Simulation summary

According to PBEsol ΔSCF on HSE06 geometries, an O atom (bonded to 3 Al at 1.73 to 1.82 Å; 3.3 Å from the defect's centre; 4.1 Å into the amorphous Al2O3 from the interface) at an O vacancy with 2 N in place of 2 O beside it (charge +5; spin moment 1 μB; 0.9 Å into the amorphous Al2O3 from the interface) in a stack of amorphous Al2O3 on amorphous InGaZn4O7 (remark: atoms' shifts narrowly missed their lab check; one small model of the interface; includes a wider rearrangement of the stack; atoms move off their sites) has a ΔE_B^initial(O 1s) vs. the same atom without the defect of 2.33 eV and a final-state relaxation contribution to the O 1s BE shift vs. the same atom with no defect of 0.05 eV.